First-principles data

## WPd3 [P63/mmc]
r2SCAN results
basal-plane resistivity due to electron-phonon scattering at room temperature: 17.50 μΩ cm
phonon-limited resistivity along the c axis at room temperature: 92.32 μΩ cm
dimensionless electron–phonon coupling λel-ph: 0.414
average distance an electron travels between collisions at room temperature: 5.976 nm

## Ir₂LaBaGe₂ [No. 99]
r2SCAN results
basal-plane resistivity due to electron-phonon scattering at room temperature: 102.8 μΩ cm
phonon-limited resistivity along the c axis at room temperature: 142.0 μΩ cm
dimensionless electron–phonon coupling λel-ph: 0.408
average distance an electron travels between collisions at room temperature: 3.849 nm

## Hf2Nb2Al3 [P6/mmm], on the lattice of Hf2Zr2Al3
r2SCAN results
basal-plane resistivity due to electron-phonon scattering at room temperature: 88.32 μΩ cm
phonon-limited resistivity along the c axis at room temperature: 67.20 μΩ cm
dimensionless electron–phonon coupling λel-ph: 0.878
average distance an electron travels between collisions at room temperature: 2.497 nm

## MoTi₂Cd [No. 123]
r2SCAN results
basal-plane resistivity due to electron-phonon scattering at room temperature: 36.90 μΩ cm
phonon-limited resistivity along the c axis at room temperature: 38.03 μΩ cm
dimensionless electron–phonon coupling λel-ph: 0.545
average distance an electron travels between collisions at room temperature: 3.710 nm

## Sc₂SeTe [No. 166]
r2SCAN results
basal-plane resistivity due to electron-phonon scattering at room temperature: 55.48 μΩ cm
phonon-limited resistivity along the c axis at room temperature: 187.4 μΩ cm
dimensionless electron–phonon coupling λel-ph: 0.488
average distance an electron travels between collisions at room temperature: 3.481 nm

## Pd2Si [P-62m]
r2SCAN results
basal-plane resistivity due to electron-phonon scattering at room temperature: 24.50 μΩ cm
phonon-limited resistivity along the c axis at room temperature: 17.92 μΩ cm
dimensionless electron–phonon coupling λel-ph: 0.357
average distance an electron travels between collisions at room temperature: 9.107 nm
lab value: resistivity = 18.91 μΩ cm (single crystal, in the basal plane, 293 K), resistivity = 13.73 μΩ cm (single crystal, along c, 293 K)

## In₃Ti [No. 139]
r2SCAN results
basal-plane resistivity due to electron-phonon scattering at room temperature: 16.78 μΩ cm
phonon-limited resistivity along the c axis at room temperature: 18.06 μΩ cm
dimensionless electron–phonon coupling λel-ph: 0.213
average distance an electron travels between collisions at room temperature: 10.64 nm

## Ba2AuO4 [I4/mmm]
r2SCAN results
remark: doubtful
basal-plane resistivity due to electron-phonon scattering at room temperature: 40.03 μΩ cm
phonon-limited resistivity along the c axis at room temperature: 34490 μΩ cm
dimensionless electron–phonon coupling λel-ph: 0.592
average distance an electron travels between collisions at room temperature: 5.079 nm

## Zr₆Si₂Al [No. 189], on the lattice of Zr6Ga2Al
PBEsol results
basal-plane resistivity due to electron-phonon scattering at room temperature: 160.9 μΩ cm
phonon-limited resistivity along the c axis at room temperature: 55.27 μΩ cm
dimensionless electron–phonon coupling λel-ph: 0.803
average distance an electron travels between collisions at room temperature: 1.909 nm

## Mg2Al [P63/mmc]
PBEsol results
basal-plane resistivity due to electron-phonon scattering at room temperature: 7.696 μΩ cm
phonon-limited resistivity along the c axis at room temperature: 5.368 μΩ cm
dimensionless electron–phonon coupling λel-ph: 0.470
average distance an electron travels between collisions at room temperature: 12.95 nm

## InV₄GeN₂ [No. 187]
r2SCAN results
basal-plane resistivity due to electron-phonon scattering at room temperature: 44.46 μΩ cm
phonon-limited resistivity along the c axis at room temperature: 263.8 μΩ cm
dimensionless electron–phonon coupling λel-ph: 0.814
average distance an electron travels between collisions at room temperature: 2.092 nm

## Sc4TiN4 [I4/m]
r2SCAN results
basal-plane resistivity due to electron-phonon scattering at room temperature: 26.57 μΩ cm
phonon-limited resistivity along the c axis at room temperature: 46.88 μΩ cm
dimensionless electron–phonon coupling λel-ph: 0.267
average distance an electron travels between collisions at room temperature: 7.689 nm